Calculations on SnPb<sub>3</sub>Se<sub>4</sub> (Pm-3m) with DFT (r2SCAN) (remark: doubtful: it includes the strain energy of another functional's geometry) yield a mixing enthalpy with respect to Fm-3m PbSe and Fm-3m SnSe of 5.908 meV atom⁻¹.